Calculated properties

With MACE-MPA-0 (machine-learned potential), we obtain for Ru2Ni (C2/m) a formation energy of 0.08 eV per atom.
With revTPSS, we obtain for ordered Ta0.75Nb0.25C (C2/m) (remark: doubtful: it includes the strain energy of another functional's geometry) a formation energy of -0.73 eV per atom.